First-principles data

ωB97M-V//ωB97X-D3(BJ) run on gaseous Bi(OMe), name: methoxobismuth (remark: not checked against measurements) finished: IP_vert = 7.68 eV, adiabatic ionization energy = 7.60 eV, vertical electron affinity = 1.16 eV, adiabatic electron affinity (EA_a) = 1.33 eV, anion vertical detachment energy = 1.34 eV
ωB97M-V//ωB97X-D3(BJ) run on gaseous BiBr3, name: bismuth tribromide (remark: not checked against measurements) finished: IP_vert = 10.06 eV, adiabatic ionization energy = 9.72 eV, vertical electron affinity = 1.60 eV, adiabatic electron affinity (EA_a) = 2.47 eV, anion vertical detachment energy = 3.97 eV
r2SCAN-D4//ωB97X-D3(BJ) run on gaseous SiCl3(dmae), name: trichloro(2-dimethylaminoethoxy)silane (remark: not checked against measurements) finished: IP_vert = 8.37 eV, adiabatic ionization energy = 7.47 eV, adiabatic electron affinity (EA_a) = 0.48 eV, anion vertical detachment energy = 2.28 eV
r2SCAN-D4//ωB97X-D3(BJ) run on gaseous N2H, name: diazenyl radical (remark: not checked against measurements; the neutral has a lower form) finished: IP_vert = 9.58 eV, adiabatic electron affinity for forming the anion as weakly bound fragments = 0.76 eV
r2SCAN-D4//ωB97X-D3(BJ) run on gaseous NCO, name: the neutral radical of the isocyanato ligand (remark: not checked against measurements) finished: IP_vert = 11.99 eV, vertical electron affinity = 3.23 eV, anion vertical detachment energy = 3.50 eV
ωB97M-V//ωB97X-D3(BJ) run on gaseous RuF3(NH2), name: amidotrifluororuthenium (remark: not checked against measurements; a ground state's spin is unsure; spin-contaminated) finished: IP_vert = 10.44 eV
PBE0-D3(BJ)//ωB97X-D3(BJ) run on gaseous B(SH)2, name: bis(sulfanyl)boron (remark: not checked against measurements) finished: IP_vert = 8.17 eV, adiabatic ionization energy = 7.05 eV, vertical electron affinity = 0.43 eV, adiabatic electron affinity (EA_a) = 1.02 eV, anion vertical detachment energy = 1.47 eV
B2GP-PLYP-D3(BJ)//ωB97X-D3(BJ) run on gaseous Ta(NEt)I3, name: (ethylimido)triiodotantalum (remark: not checked against measurements) finished: IP_vert = 9.09 eV, adiabatic ionization energy = 8.91 eV, adiabatic electron affinity (EA_a) = 1.45 eV
r2SCAN-D4//ωB97X-D3(BJ) run on gaseous ZnH(OtBu), name: (tert-butoxo)hydridozinc (remark: not checked against measurements) finished: IP_vert = 9.08 eV, adiabatic ionization energy = 8.70 eV
PBE0-D3(BJ)//ωB97X-D3(BJ) run on gaseous Al(NH2), name: amidoaluminium finished: IP_vert = 8.41 eV
r2SCAN-D4//ωB97X-D3(BJ) run on gaseous (CF3)2C=CH2, name: hexafluoroisobutene (remark: this method's mean absolute error is over its lab check's limit) finished: IP_vert = 11.56 eV, adiabatic electron affinity (EA_a) = 0.61 eV
CCSD(T)//ωB97X-D3(BJ) run on gaseous PtBr2(CO), name: dibromo(carbonyl)platinum (remark: not checked against measurements) finished: IP_vert = 9.48 eV, adiabatic ionization energy = 9.42 eV, vertical electron affinity = 2.58 eV, adiabatic electron affinity (EA_a) = 3.22 eV, anion vertical detachment energy = 3.60 eV
ωB97M-V//ωB97X-D3(BJ) run on gaseous Sb4, name: tetraantimony (remark: not checked against measurements) finished: IP_vert = 7.98 eV, adiabatic ionization energy = 7.61 eV, adiabatic electron affinity (EA_a) = 0.79 eV, anion vertical detachment energy = 1.48 eV
CCSD(T)//ωB97X-D3(BJ) run on gaseous Ga(OiPr), name: isopropoxogallium (remark: not checked against measurements) finished: IP_vert = 9.22 eV, adiabatic ionization energy = 8.97 eV
r2SCAN-D4//ωB97X-D3(BJ) run on gaseous Mn(OH)(CO)3, name: tricarbonyl(hydroxo)manganese (remark: not checked against measurements; the double hybrid and the other functionals disagree) finished: IP_vert = 8.95 eV, vertical electron affinity = 1.09 eV, adiabatic electron affinity (EA_a) = 1.73 eV, anion vertical detachment energy = 2.18 eV
PBE0-D3(BJ)//ωB97X-D3(BJ) run on gaseous SnCl(NMe2)2, name: chlorobis(dimethylamido)tin (remark: not checked against measurements) finished: IP_vert = 7.19 eV, vertical electron affinity = 1.89 eV, adiabatic electron affinity (EA_a) = 2.56 eV, anion vertical detachment energy = 2.97 eV
r2SCAN-D4//ωB97X-D3(BJ) run on gaseous Sc(SiH3)Cl2, name: dichloro(silyl)scandium (remark: not checked against measurements) finished: IP_vert = 8.97 eV, adiabatic ionization energy (AIE) including structural rearrangement of the cation = 7.98 eV, vertical electron affinity = 1.64 eV, adiabatic electron affinity (EA_a) = 1.92 eV, anion vertical detachment energy = 2.13 eV
PBE0-D3(BJ)//ωB97X-D3(BJ) run on gaseous WCpH, name: (cyclopentadienyl)hydridotungsten (remark: not checked against measurements) finished: IP_vert = 6.42 eV, adiabatic ionization energy = 6.26 eV, vertical electron affinity = 0.64 eV, adiabatic electron affinity (EA_a) = 0.68 eV, anion vertical detachment energy = 0.67 eV
r2SCAN-D4//ωB97X-D3(BJ) run on gaseous ZrF2(OH), name: difluoro(hydroxo)zirconium (remark: not checked against measurements) finished: IP_vert = 7.58 eV, adiabatic ionization energy = 7.29 eV, vertical electron affinity = 0.49 eV, adiabatic electron affinity (EA_a) = 0.60 eV, anion vertical detachment energy = 0.86 eV
ωB97M-V//ωB97X-D3(BJ) run on gaseous LaH3, name: lanthanum trihydride (remark: not checked against measurements) finished: IP_vert = 9.11 eV, adiabatic ionization energy (AIE) including structural rearrangement of the cation = 6.59 eV, vertical electron affinity = 0.64 eV, adiabatic electron affinity (EA_a) = 0.72 eV, anion vertical detachment energy = 0.81 eV
ωB97M-V//ωB97X-D3(BJ) run on gaseous BiF5, name: bismuth pentafluoride (remark: not checked against measurements) finished: IP_vert = 15.02 eV, adiabatic ionization energy = 13.55 eV
ωB97M-V//ωB97X-D3(BJ) run on gaseous Y(EtCp)2, name: bis(ethylcyclopentadienyl)yttrium (remark: not checked against measurements) finished: IP_vert = 4.54 eV, adiabatic ionization energy (AIE) including structural rearrangement of the cation = 4.19 eV
ωB97M-V//ωB97X-D3(BJ) run on gaseous AlH(NMe3), name: hydrido(trimethylamine)aluminium (remark: not checked against measurements) finished: IP_vert = 6.58 eV, adiabatic ionization energy = 6.27 eV
B2GP-PLYP-D3(BJ)//ωB97X-D3(BJ) run on gaseous SbH2F, name: fluorodihydridoantimony (remark: not checked against measurements) finished: IP_vert = 10.27 eV, adiabatic ionization energy (AIE) including structural rearrangement of the cation = 9.27 eV, adiabatic electron affinity (EA_a) = 0.31 eV, anion vertical detachment energy = 1.81 eV